Calculated properties

With r2SCAN+D3(BJ), we obtain for Rb2SrCaAsP in Pm (+1.5% uniaxial strain along [100]) a reciprocal of the direction-averaged inverse hole effective mass of 1.174 mₑ.

With MN15-L, we obtain for NbIrPb in No. 216 (remark: doubtful) a reciprocal of the direction-averaged inverse hole effective mass of 0.384 mₑ.

With r2SCAN+D3(BJ), we obtain for CH8N4O4S in No. 2 (external pressure of 1.5 GPa) (remark: doubtful) a reciprocal of the direction-averaged inverse hole effective mass of 5.096 mₑ.

Calculations on Pb2Mg2SeTe3 in No. 115 with PBEsol yield a reciprocal of the direction-averaged inverse hole effective mass of 0.610 mₑ.

With LDA, we obtain for rhombohedral perovskite potassium niobium oxide (+2.25% [11-20]/[1-100] shear strain) (remark: doubtful) a reciprocal of the direction-averaged inverse hole effective mass of 1.401 mₑ.

With r2SCAN, we obtain for BeZn4S5 in R3m a reciprocal of the direction-averaged inverse hole effective mass of 0.459 mₑ.

Calculations on C20H28I2O4 in No. 14 with PBEsol+D3(BJ) (remark: doubtful) yield a reciprocal of the direction-averaged inverse hole effective mass of 3.584 mₑ.

With r2SCAN+D3(BJ)-ATM, we obtain for K2CdTiO4 in No. 82 (+3.38% [001]/[110] shear strain) (remark: doubtful) a reciprocal of the direction-averaged inverse hole effective mass of 4.721 mₑ.

Calculations on La3AsOS2 in C2/m with PBEsol (remark: doubtful: the gap is so narrow that the bands may be inverted) yield a reciprocal of the direction-averaged inverse hole effective mass of 1.249 mₑ.

With LDA, we obtain for Al2SeSCl2 in Pm (+2.4% uniaxial strain along [010]) (remark: doubtful) a reciprocal of the direction-averaged inverse hole effective mass of 1.369 mₑ.

Calculations on Ge5STe4 in Imm2 with PBEsol (remark: doubtful: the gap is so narrow that the bands may be inverted) yield a reciprocal of the direction-averaged inverse hole effective mass of 0.096 mₑ.

Calculations on MgPbP2 in No. 122 with r2SCAN yield a reciprocal of the direction-averaged inverse hole effective mass of 0.214 mₑ and a 50th-percentile optical transition energy of 3.175 eV.

Calculations on K2ScTlI6 in R3 with PBEsol (remark: doubtful) yield a reciprocal of the direction-averaged inverse hole effective mass of 1.234 mₑ.

With PBEsol, we obtain for Al4B3P7 in No. 44 a reciprocal of the direction-averaged inverse hole effective mass of 0.316 mₑ.

Calculations on Pb2KCuS2F2 in P-4m2 (on the lattice of Pb2AgCuS2F2) with r2SCAN yield a reciprocal of the direction-averaged inverse hole effective mass of 0.915 mₑ.

With SCAN, we obtain for Sc3GaAl2N6 in No. 8 a reciprocal of the direction-averaged inverse hole effective mass of 0.624 mₑ.

With LDA, we obtain for Mg3Cd2HgSe6 in No. 156 (external pressure of 8 GPa) a reciprocal of the direction-averaged inverse hole effective mass of 0.329 mₑ.

With LDA, we obtain for AgSbS16F6 in C2/c a reciprocal of the direction-averaged inverse hole effective mass of 2.425 mₑ.

With vdW-DF2, we obtain for Cd4ZnS5 in No. 160 a reciprocal of the direction-averaged inverse hole effective mass of 0.329 mₑ.

With LAK, we obtain for H4Hg2N2BrCl in Pmm2 (-1.2% biaxial strain in the (001) plane) a reciprocal of the direction-averaged inverse hole effective mass of 0.860 mₑ.

Calculations on Sr2UP2O10 in No. 12 with HLE16 (remark: doubtful) yield a reciprocal of the direction-averaged inverse hole effective mass of 4.620 mₑ.

Calculations on PdSe2Br6 in No. 2 with SCAN+rVV10 (remark: doubtful) yield a reciprocal of the direction-averaged inverse hole effective mass of 1.130 mₑ.

With rev-vdW-DF2, we obtain for Pb3As2O8 in C2/m (on the lattice of Pb3P2O8) (remark: doubtful: it relaxed to a cell whose proportions differ from the given one's by over 8%) a reciprocal of the direction-averaged inverse hole effective mass of 1.714 mₑ.

Calculations on In2SnSi3O11 in No. 1 with mBJ (remark: doubtful) yield a reciprocal of the direction-averaged inverse hole effective mass of 6.121 mₑ.